Calculated properties

Compound & Symmetry & Case & Functional & V/N [Å³ per atom] \\
\hline
rhombohedral Pt$_{3}$Ag$_{5}$ & R$\bar{3}$m & - & PBEsol & 16 \\
monoclinic SrLaGa$_{8}$ & C2/m & +0.5% equibiaxial strain in (001) & PET-MAD-S 1.6 (machine-learned potential) & 20 \\
trigonal RuCo$_{4}$Ni & P3m1 & - & PBEsol & 11 \\
NbS2 & P63/mmc & - & HSE06+D3(BJ) & 18 \\
tetragonal HfZr$_{4}$Zn$_{5}$ & P4/mmm & uniaxially strained by -1.6% along [100] & r2SCAN & 18 \\
hexagonal Hf$_{2}$GaN & P6$_{3}$/mmc & - & PET-OMat-S (machine-learned potential) & 16 \\
tetragonal AmNTe & P4/nmm & - & LDA & 18 \\
rhombohedral H$_{4}$GeNCl$_{3}$ & R3 & - & r²SCAN+rVV10 & 17 \\